Computed values

r2SCAN run on monoclinic KGdW2O8, (110) slab, terminated by 3 O over W2O2, from the bulk band edges finished: conduction band minimum below the vacuum level = 2.79 eV
r2SCAN run on Sr2MgRhO6 (space group I4/m, No. 87), (001) slab, terminated by Sr2O2 over MgRhO4 and, on the other side, terminated by MgRhO4 over Sr2O2 finished: average surface energy of the two slab faces = 1.22 J/m2, azimuthally averaged mean surface stress (tensile > 0) = 1.4 N/m
r2SCAN run on filled skutterudite LaRu4As12 (space group Im-3, No. 204), (110) slab, terminated by As over 2 As finished: electron work function = 4.66 eV
r2SCAN+rVV10 with HSE06 band edges run on delta-GeS2 (space group I41/acd, No. 142), O-for-S substitution, 32g (0.03, 0.01, 0.88) finished: trap level Et − Ev (0/1+) = 0.06 eV, trap depth Ec − Et (0/1+) = 3.30 eV